DFT results

crystal  space group  functional  largest local moment [Bohr magnetons]  volume magnetization μ0M [T]  modulus of the electron spin polarization P(EF) [%]  magnetic energy difference ΔE = E_other − EFM (lowest-energy other order) [meV per magnetic atom]
cubic LiMnPdGe  F-43m  DFT-PBE  3.77  0.81  97  140